r2SCAN predicts that wurtzite-type GaN with gadolinium substituted on 8.33% of the cation sites ((0001) thin film under -2% biaxial strain, one quasirandom Ga<sub>44</sub>Gd<sub>4</sub>N<sub>48</sub> supercell) (remark: not checked against measurements) has an ε<sub>⊥</sub>(0) relative to c at fixed strain of 9.82 and a static relative permittivity ε<sub>r</sub> along c at constant strain of 11.31.
DD-RSH-CAM gives interstitial Ag in α-GeTe (space group R3m) a minimum Ag–Te interatomic distance in charge state +1 of 2.80 angstrom and a minimum Ag–Ge interatomic distance in charge state -1 of 2.52 angstrom.
detailed balance with unit sticking on rev-vdW-DF2 predicts that CH3C(O)NCH2 adsorbed on Ru(0001) (remark: this method missed its lab check on binding energies) has a log10 of the desorption rate constant in s⁻¹ at 200 °C of -11.4, a log10 of the desorption rate constant in s⁻¹ at 300 °C of -6.1 and a log10 of the desorption rate constant in s⁻¹ at 400 °C of -2.4.
DD-r2SCAN gives C on O's site next to N on O's site in monoclinic HfO2 (space group P21/c) (in its lowest form at each charge) (remark: not checked against measurements) a (3+/2+) CTL above the VBM of 3.24 eV, a rate of change with pressure of E<sub>T</sub> − E<sub>V</sub> for the (+3/+2) level of -11 meV/GPa and a shift per unit pressure of the (+3/+2) trap depth measured from the conduction band edge, E<sub>C</sub> − E<sub>T</sub> of 19 meV/GPa.
r2SCAN+rVV10 predicts that the reaction Ga(CH3)3(g) + NH2* → NH(Ga(CH3)2)* + CH4(g) (exchange with a surface group; the two bonds swap partners) at a surface Ga atom on GaN(0001) surface with spectator H adatoms away from the reaction site (0.75 ML H coverage, H on an adjacent Ga, 1.05 nm² surface cell) (remark: other bonds change too; the surface rearranged as it relaxed) has a R(Ga-N) in the transition-state geometry, new bond of 1.98 angstrom, a R(C-H) in the transition-state geometry, new bond of 1.41 angstrom, a TS bond length of the Ga–C bond that is cleaved of 2.23 angstrom, a TS bond length of the N–H bond that is cleaved of 1.37 angstrom and a lower bound on the imaginary vibrational wavenumber of the transition state of 1457 cm^-1.
PBEsol on r2SCAN+rVV10 geometries gives anatase TiO2 with 1 Bi for Ti and 1 Ta for Ti in 8 formula units (lowest arrangement found, stress-free, space group P1, the ideal anatase cell's axes a ≤ b) (remark: this method missed its lab check) an aa component of the electronic dielectric tensor of 6.48, an ε<sub>∞</sub> (E ∥ b) of 6.37 and a cc component of the high-frequency dielectric tensor ε<sub>∞</sub> of 5.99.
transition-state theory with Eckart tunneling on ωB97M-V//ωB97X-D3(BJ) predicts that the gas-phase oxidative addition RhH(CO)3 + HCl → RhH2Cl(CO)3 (remark: this method missed its lab check on rates; may be far slower at low pressure) has a log10 k at 100 °C (high-pressure limit, k in cm³ molecule⁻¹ s⁻¹) of -19.9, a log10 k at 200 °C (high-pressure limit, k in cm³ molecule⁻¹ s⁻¹) of -18.4, a log10 k at 300 °C (high-pressure limit, k in cm³ molecule⁻¹ s⁻¹) of -17.5 and a log10 k at 400 °C (high-pressure limit, k in cm³ molecule⁻¹ s⁻¹) of -16.8.
transition-state theory on r2SCAN+rVV10 predicts that H2 adsorbed on methyl-terminated amorphous SiO<sub>2</sub> (model SiOCH, 2.8 Si-CH<sub>3</sub> nm⁻² and 1.4 OH nm⁻²) with MoCl<sub>5</sub> chemisorbed via O-H* + MoCl<sub>5</sub> → O-MoCl<sub>4</sub>* + HCl (1.45 nm² surface unit cell, gas-phase pressure of 10 Pa) (remark: not checked against measurements; one patch of a glass that a learned potential made; the reference surface relaxed to a lower form; the slab may have a lower form) has a log10 of the equilibrium site occupancy (fraction of sites) by the intact molecule at 250 °C, neglecting reactions of -7.1.
RPBE//rev-vdW-DF2 gives the reaction Ru(acac)2(CO)2* → Ru(CH3C(O)CC(CH3)O)(acac)(CO)2* + H* on Al-terminated RuAl(100) precovered with 1.9 acac per nm² (1.61 nm² cell, acac: acetylacetonate) (remark: the barrier may be too high, as the path starts above the reactants' lowest state; the reactant is unbound in this method, so this means little) an E<sub>a</sub> from the adsorbed reactant of 1.47 eV.
CCSD(T)//ωB97X-D3(BJ) gives dissociative ionization of gaseous CClI into CCl + I⁺ + 2 e⁻ by electron impact a thermochemical threshold at 0 K of 12.15 eV.
HSE06 gives Sn on Si's site next to a vacancy of Si in diamond cubic Si (space group Fd-3m) (charge +1, spin 1/2, about C2h symmetry, nucleus: Si with 3 Si at 2.34 to 2.39 Å and 1 Sn at 2.89 Å, 3.86 Å from the atom with the most spin, mean of 4 alike) (remark: sensitive to the k-mesh; rough, as it's sensitive to the k-mesh; the isotropic part lacks core polarization) a ²⁹Si Fermi contact term of -32.2 MHz and an A<sub>dip</sub>(²⁹Si) (A∥ = A<sub>iso</sub> + 2A_dip) of -6.53 MHz.
transition-state theory on rev-vdW-DF2//r2SCAN+rVV10 gives MoO2Cl2 adsorbed on a full inhibitor layer of butanethiol (bound by BuSH + OH* → C4H9S* + H2O; 4.1 per nm²) on amorphous MoO3 with 4.1 OH per nm² (a model of molybdenum's native oxide) (1.46 nm² cell) (remark: not checked against measurements; one patch of a glass that a learned potential made; with estimated vibrations) a log10 of the molecular desorption rate constant in s⁻¹ at 250 °C of 12.9.